DFT results

Within r²SCAN+rVV10//rev-vdW-DF2, the reaction TaCl5* → TaCl4* + Cl* on Si-terminated TaSi2(10-12) precovered with 7.9 Cl per nm² (1.53 nm² cell) (remark: the same calculation in rev-vdW-DF2 missed its lab check on clean surfaces' barriers; the layer has a lower arrangement that the search missed; the saddle has no imaginary mode on a rigid slab; the surface itself rearranges; counts from the reactant's rearranged layer; the top may be too high, as its layer is in a higher form than the reactant's; may include a further rebuilding of the surface; it binds differently on the clean surface) is found to have a transition-state energy relative to that on the clean surface, both referenced to the gas phase of 3.07 eV. Within RPBE on rescaled r²SCAN geometries, the bound I–vacancy pair, with the vacancy on the Si site, in TiSi2 (Fddd) (remark: not checked against measurements; the small cell strains the interstitial, raising its energy) is found to have a log₁₀ cv for 50% I trapping at 100 °C (cv in vacancies per host atom) of -61.2, a log₁₀ cv for 50% I trapping at 400 °C (cv in vacancies per host atom) of -34.0 and a log₁₀ cv for 50% I trapping at 800 °C (cv in vacancies per host atom) of -21.4. the reaction Hf(NH3)CpCl3* → Hf(NH2)CpCl3* + H* on Hf/N-terminated HfN(100) was studied in rev-vdW-DF2 (remark: this method puts whole depositions too far uphill; an adsorbate's ring lies on the surface, and has nearly left its metal), where its surface reaction energy ΔE, each adsorbate in its own cell equals -0.60 eV. Within r²SCAN with semicore states, an In atom (bonded to 4 O at 2.04 to 2.14 Å) in amorphous phase of In-Ga-Zn-O with 1:4:1 cation stoichiometry (defect-free quenched configuration #8) (remark: such values missed their lab check, which had only other elements; a learned potential made the glass) is found to have a quadrupole coupling constant C_Q of ¹¹⁵In of -231 MHz. Within rev-vdW-DF2, free-standing 2H-MoTe2 monolayer with Nb at the Te site (remark: a lower bound, as the guest's own compounds aren't counted; not checked against measurements) is found to have an E_form of the neutral defect, Mo-rich, Nb reference: bcc bulk of 3.01 eV and an E_form of the neutral defect, Te-rich, Nb reference: bcc bulk of 3.27 eV. The reaction O-H* + AlMe3 → O-AlMe2* + CH4 (first ligand exchange) on α-cristobalite SiO2(101) with 2.4 –OSiMe3 and 2.4 OH per square nanometre (cell area 1.63 nm²) was studied in r²SCAN+rVV10 (remark: this method missed its lab check on barriers; includes a rearrangement after desorption), where its overall activation energy (maximum energy increase from any state to any later state, including desorption) equals 0.49 eV. A Br atom (bonded to Hf of the surface) of reacted HBr (split into Br (on Hf) and H (on O)) on fluorinated (001) surface of monoclinic HfO2 with a bridging F coverage of 7.6 nm⁻² (adsorbed at a surface density of 0.95 × 10¹⁴ per cm²) was studied in r²SCAN ΔSCF on r²SCAN+rVV10 geometries (remark: not checked against measurements; one of several forms of this termination; the surface is metastable, as it has a lower form; other products may be lower), where its EB(Br 3d5/2) − EB(Br 3d5/2, Br bonded to H in HBr gas) equals -3.46 eV, its initial-state component of the Br 3d5/2 binding energy shift with respect to Br bound to H in gaseous HBr equals -1.24 eV and its screening contribution to the Br 3d5/2 binding energy shift with respect to Br bound to H in gaseous HBr equals -2.22 eV. The hydrogen–tellurium complex (H_i–Te_As) in zinc-blende AlAs (charge 0, atom: As with 4 Al at 2.43 to 2.46 Å, 3.0 Å from the defect) was studied in HSE06 ΔSCF on r²SCAN geometries (remark: such values missed their lab check; one k-point can split like atoms by about 0.3 eV), where its As 3d core-electron binding energy shift (ΔCEBE) relative to the pristine lattice equals -0.13 eV. Within ωB97M-V/SMD//B3LYP-D4, aqueous-phase HO2⁻ oxidation of the Si-H bond, with SiH2(NH2)-H as a cluster model of hydrogen-rich nitride or polysilazane (extra explicit H2O: 3, etchant: 1 mol/L, reaction type: multistep oxidation) (remark: this method missed its lab check) is found to have a relative Gibbs energy of the pre-reactive complex (25 °C, separated reactants as zero) of 12.9 kJ/mol, a relative Gibbs energy of intermediate 1 (adduct, 25 °C, separated reactants = 0) of 14.6 kJ/mol, a ΔG of TS2 vs. separated reactants (H transfer, 25 °C) of 22.2 kJ/mol, a G_rel of intermediate 2 (adduct, 25 °C, reference: reactants at infinite separation) of -21.7 kJ/mol, a Gibbs free energy of TS3 (Si-O bond formation) relative to the separated reactants at 25 °C of 30.7 kJ/mol and a Gibbs energy ΔG at 25 °C of the third intermediate (an adduct) referenced to infinitely separated reactants of -6.6 kJ/mol. a freestanding anatase-phase (I41/amd) TiO2 nanosheet with (101) faces and 6 cation layers (unpassivated slab, 2×1 in-plane supercell, 1 La in place of Ti and 1 H interstitial per 39 Å², dopants in the second cation plane) was studied in PBEsol on r²SCAN+rVV10 geometries (remark: not checked against measurements), where its solution energy (taking up hexagonal La2O3 and H2O and giving off rutile TiO2) equals 1.218 eV per La and its doping-induced change in the vacuum level difference (dopant-side surface minus opposite surface) equals -0.15 eV. A Zn atom (neighbours O at 1.87, 1.92, 1.96 and 2.21 Å; nearest metal Zn at 2.60 Å; 2.49 Å from the defect) at an O vacancy (charge +2; the missing O was bonded to 1 In and 2 Zn; nearest metals In at 2.2 Å, Zn at 2.3 Å, Zn at 2.5 Å, In at 3.2 Å and In at 3.7 Å) in amorphous In-Zn oxide (In:Zn = 5:1) was studied in LAK on r²SCAN geometries (remark: such values missed their lab check; a learned potential made the glass), where its ⁶⁷Zn quadrupole coupling constant (C_Q) equals 35.2 MHz and its η (EFG) equals 0.80. Within r²SCAN with a full core hole, an O atom (of a hydroxyl; neighbours Ga at 1.89 Å (which has 4 O), In at 2.16 Å (5 O), In at 2.61 Å (6 O); H at 1.040 Å; 1.04 Å from the defect) at interstitial H (charge +1; as a hydroxyl; nearest metals Ga at 2.4 Å, Ga at 2.7 Å, In at 2.8 Å, In at 2.8 Å and In at 2.8 Å) in a-InGaO (In:Ga = 1:1) (1 eV smearing, energy calibration from the experimental ZnO peak position) (remark: not checked against measurements; a learned potential made the glass) is found to have an O K-edge absorption cross section at the 1st of 2 peaks of 0.87 Mb and a X-ray absorption cross-section σ at the 2nd of 2 O K-edge peaks of 1.31 Mb.